According to DFT-r2SCAN, an O atom (bonded to 1 In, 1 Ga and 1 Zn; 3.76 Å from the defect) at interstitial H (charge -1; as H on metal; nearest metals In at 1.8 Å, In at 2.3 Å, Ga at 3.2 Å, Zn at 3.5 Å and Ga at 3.5 Å) in reduced-density amorphous InGaZnO4 (ρ = 5.53 g cm⁻³) (remark: such values missed their lab check; a learned potential made the glass; usually not the lowest form at this charge) has a ¹⁷O quadrupolar coupling constant C_Q of 5.54 MHz and an electric field gradient asymmetry parameter of 0.51.